Simulation summary

[rev-vdW-DF2] Al2RhNb (P4/mmm, tetragonal) (remark: doubtful): mean Fermi velocity = 4.841 10⁵ m/s
[DFT-HSE06] PdTa (P4/nmm, tetragonal), (001) in-plane biaxial strain of -1.5% (remark: doubtful): mean Fermi velocity = 6.147 10⁵ m/s
[DFT (LDA)] Ag3Pt (Pm-3m, cubic), +3% [111] uniaxial strain (remark: doubtful): mean Fermi velocity = 8.838 10⁵ m/s
[r²SCAN+SOC] PbAuAs (P3m1, trigonal), lattice parameters set to AuSbAs values (remark: doubtful): mean Fermi velocity = 9.413 10⁵ m/s
[DFT-HSE06] tungsten carbide (Fm-3m, cubic) (remark: doubtful): mean Fermi velocity = 8.496 10⁵ m/s
[DFT-r2SCAN] GaZn2Cd (P4/mmm, tetragonal) (remark: doubtful): mean Fermi velocity = 13.63 10⁵ m/s
[r²SCAN+D3(BJ)] ZnSi (P21/m, monoclinic) (remark: doubtful): mean Fermi velocity = 8.036 10⁵ m/s
[WC] SnCu2Mg (P4/mmm, tetragonal) (remark: doubtful): mean Fermi velocity = 10.36 10⁵ m/s